{"compound": "SnGeC2", "space_group": "Amm2", "method": "LDA", "remark": "doubtful: it includes the strain energy of another functional's geometry", "mixing energy relative to GeC and SnC in the Cmmm structure [meV atom⁻¹]": 46.36}